Simulation summary

Formula	System	Theory	Remark	Adsorption energy for molecular (undissociated) adsorption, negative if favorable [eV]
a-SiO₂ slab with 4.1 surface OH per nm²	MoOCl4 adsorbed on a full inhibitor layer of (dimethylamino)trimethylsilane (bound by SiMe3(NMe2) + H* → SiC3H9* + C2H7N; 2.8 per nm²), 1.45 nm² cell	HSE06-D3(BJ)//r2SCAN+rVV10	not checked against measurements; one patch of a glass that a learned potential made; the slab has a lower form	-0.63
a-HfO₂ slab with 6.7 surface OH per nm²	tetrakis(dimethylamido)hafnium adsorbed on a full inhibitor layer of (dimethylamino)trimethylsilane (bound by SiMe3(NMe2) + H* → SiC3H9* + C2H7N; 2.5 per nm²), 1.19 nm² cell	optB88-vdW//r2SCAN+rVV10	not checked against measurements; one patch of a glass that a learned potential made	-1.22
a-Al₂O₃ slab with 7.2 surface OH per nm²	aniline adsorbed, 1.11 nm² cell	ωB97M-V//r2SCAN+rVV10	not checked against measurements; one patch of a glass that a learned potential made; the slab has a lower form	-1.55
bare Mo(110) surface	(dimethylamino)dimethyl(octyl)silane adsorbed, 1.54 nm² cell	optB88-vdW//r2SCAN+rVV10	not checked against measurements; crowded by its periodic images	-2.00
bare Ru(0001) surface	MoO2Cl2 adsorbed on a full inhibitor layer of bis(dimethylamino)dimethylsilane (bound by SiMe2(NMe2)2 → SiC6H17N2* + ½ H2; 1.9 per nm²), 1.57 nm² cell	rev-vdW-DF2//r2SCAN+rVV10	not checked against measurements; it binds more strongly between the inhibitors; the adsorbed precursor is ionized, so this holds only at about one per cell	-0.83
amorphous Si3N4 with 4.3 NH2 and 4.3 NH per nm²	RuO4 adsorbed on a full inhibitor layer of 2,2,6,6-tetramethyl-3,5-heptanedione (enol) (bound by Hthd + NH2* → C11H19O2* + NH3; 1.7 per nm²), 1.16 nm² cell	HSE06-D3(BJ)//r2SCAN+rVV10	not checked against measurements; its electronic state is in doubt; one patch of a glass that a learned potential made; the slab has a lower form	-0.38
bare W(110) surface	bis(cyclopentadienyl)dimethylhafnium adsorbed on a full inhibitor layer of pyridine (bound by pyridine → C5H4N* + ½ H2; 4.7 per nm²), less one molecule per cell,, 1.48 nm² cell	rev-vdW-DF2//r2SCAN+rVV10	not checked against measurements	-1.04
clean (001) surface of C54-TiSi₂	tricarbonyl(trimethylenemethane)ruthenium adsorbed on a full inhibitor layer of bis(dimethylamino)dimethylsilane (bound by SiMe2(NMe2)2 → SiC4H12N* + C2H6N*; 1.3 per nm²), less one molecule per cell,, 1.57 nm² cell	r2SCAN+rVV10	not checked against measurements; the slab has a lower form	-2.14
TiN(100) (clean surface)	TiCl4 adsorbed on a full inhibitor layer of acetylacetone (enol) (bound by Hacac → C5H7O2* + ½ H2; 3.4 per nm²), 1.78 nm² cell	rev-vdW-DF2//r2SCAN+rVV10	not checked against measurements; the adsorbed precursor is ionized, so this holds only at about one per cell	-0.78
Si(100)-2×1 fully covered by H–Si–Si–OH dimers with the same orientation along the row	butanethiol adsorbed, 1.18 nm² cell	ωB97M-V//r2SCAN+rVV10	not checked against measurements	-0.65
amorphous TiO2 with 4.1 OH per nm²	H2 adsorbed on a full inhibitor layer of butylphosphonic acid (bound by BuPO3H2 + OH* → PC4H10O3* + H2O; 3.4 per nm²), 1.46 nm² cell	rev-vdW-DF2//r2SCAN+rVV10	r2SCAN+rVV10 missed its lab check on layers' densities and losses; one patch of a glass that a learned potential made	-0.10
bare Cu(111) surface	MoCl5 adsorbed on a full inhibitor layer of acetic acid (bound by AcOH → C2H3O2* + ½ H2; 6.7 per nm²), less one molecule per cell,, 1.48 nm² cell	r2SCAN+rVV10	not checked against measurements; it binds more strongly between the inhibitors; the adsorbed precursor is ionized, so this holds only at about one per cell	-1.54
amorphous Si₂N₂O surface terminated with 1.7 NH₂, 3.4 OH and 3.4 NH groups per nm²	(tert-butyl)phosphine adsorbed, 1.18 nm² cell	rev-vdW-DF2//r2SCAN+rVV10	not checked against measurements; one patch of a glass that a learned potential made; the slab has a lower form	-0.48
wurtzite CoO(0001) with 5.7 bridging OH per nm² (a model of native cobalt oxide)	H2 adsorbed on a full inhibitor layer of aniline (bound by aniline + OH* → C6H6N* + H2O; 3.6 per nm²), 1.40 nm² cell	optB88-vdW//r2SCAN+rVV10	r2SCAN+rVV10 missed its lab check on layers' densities and losses; includes a rearrangement of the surface; the reference surface relaxed to a lower form; this method nearly closes the oxide's gap	-0.21
a-Ta₂O₅ slab with 4.7 surface OH per nm²	bis(ethylcyclopentadienyl)ruthenium adsorbed on a full inhibitor layer of (dimethylamino)trimethylsilane (bound by SiMe3(NMe2) + H* → SiC3H9* + C2H7N; 3.9 per nm²), less one molecule per cell,, 1.27 nm² cell	rev-vdW-DF2//r2SCAN+rVV10	not checked against measurements; crowded by its periodic images; one patch of a glass that a learned potential made; the slab has a lower form	-0.70
bare Pt(111)	dicarbonyl(methylcyclopentadienyl)(nitrosyl)molybdenum adsorbed, 1.07 nm² cell	optB88-vdW//r2SCAN+rVV10	not checked against measurements; its electronic state is in doubt	-2.74